ordered Ga0.5In0.5N (space group P3m1)
functional: PET-OMAD-S (machine-learned potential)
enthalpy of formation: -0.2 eV/atom

TaNb2P3 (space group Fdd2)
functional: PBEsol
enthalpy of formation: -1.1 eV/atom

PtNi3Si4 (space group Pmc21)
functional: SevenNet-l3i5 (machine-learned potential)
enthalpy of formation: -0.6 eV/atom

Sr2ZrGeO6 (space group C2/m)
functional: PBE
enthalpy of formation: -2.8 eV/atom

ordered Ta1.5Nb1.5Pb (space group R32)
functional: PBE
enthalpy of formation: 0.2 eV/atom

Hf3MoN2 (space group Amm2)
functional: PET-OMat-S (machine-learned potential)
enthalpy of formation: -1.1 eV/atom

Mn3Ni5 (space group Im-3m)
functional: PBEsol
enthalpy of formation: 0.0 eV/atom

ZrWO5 (space group Amm2)
functional: r²SCAN
enthalpy of formation: -2.8 eV/atom

Pb4HgSnTe6 (space group P-3m1)
functional: r2SCAN+rVV10
enthalpy of formation: -0.4 eV/atom

Co7Rh (space group Amm2)
functional: SCAN
remark: doubtful: it includes the strain energy of another functional's geometry
enthalpy of formation: 0.0 eV/atom

VHfTaTe6 (space group P3m1)
functional: MACE-MPA-0 (machine-learned potential)
remark: doubtful: it includes the strain energy of another functional's geometry
enthalpy of formation: -0.5 eV/atom

ordered In0.875Al0.125N (space group Pm)
functional: PBE+D3
remark: doubtful: it includes the strain energy of another functional's geometry
enthalpy of formation: -0.1 eV/atom

Pb5HgS6 (space group P-6m2)
functional: r²SCAN
enthalpy of formation: -0.5 eV/atom

Zn2SnGeN4 (space group Pc)
functional: PET-OMat-S (machine-learned potential)
enthalpy of formation: -0.1 eV/atom

CaCdAsI (space group Pmm2)
functional: PBEsol
enthalpy of formation: -0.7 eV/atom

zinc blende AlAs
functional: TPSS
enthalpy of formation: -0.5 eV/atom
measured: formation enthalpy -29 kcal/mol